ωB97X-V run on TS of the ligand exchange MoF6(g) + AlI3(g) → MoF5I(g) + AlFI2(g), S = 0 pathway, step 1 of 2 finished: Al–F distance (bond formed in the reaction) = 1.89 Å, Mayer bond index of the Al-F bond that the reaction creates = 0.42